DFT results

bare Mo(110), reaction [C6H13S]* + MoO2Cl2 → Cl* + [C6H13S]MoO2Cl* at a full inhibitor layer of hexanethiol (bound by HexSH → C6H13S* + ½ H2; 5.9 per nm²), less one molecule per cell,, 1.54 nm² cell, gas at 10 Pa / transition-state theory on r²SCAN+rVV10 (remark: not checked against measurements; from a constrained structure, not a true saddle; other bonds change too; the adsorbed precursor is ionized, so this holds only at about one per cell; the reference layer relaxed to a lower form; the top may be a constrained point on the way into the layer; with estimated vibrations) / log10 of the net rate per site in s⁻¹, ignoring competing reactions (250 °C): -3.3 / log10 of the net rate per site in s⁻¹, ignoring competing reactions (400 °C): -2.7 / log10 of the net rate per site in s⁻¹, ignoring competing reactions (550 °C): -2.2
bare amorphous Al2O3, reaction RuCp2 → Ru(C5H5)* + C5H5* (RuCp2 = bis(cyclopentadienyl)ruthenium), 1.11 nm² cell, gas at 10 Pa / transition-state theory on optB88-vdW//r²SCAN+rVV10 (remark: r2SCAN+rVV10 missed its lab check on sticking probabilities; a lower path may exist; includes a rearrangement of the surface; one patch of a glass that a learned potential made; the product can fall back, so it assumes a further step that takes 1 s) / log10 of the net rate per site in s⁻¹, ignoring competing reactions (150 °C): -18.3 / log10 of the net rate per site in s⁻¹, ignoring competing reactions (250 °C): -15.8 / log10 of the net rate per site in s⁻¹, ignoring competing reactions (350 °C): -15.2 / log10 of the net rate per site in s⁻¹, ignoring competing reactions (450 °C): -14.8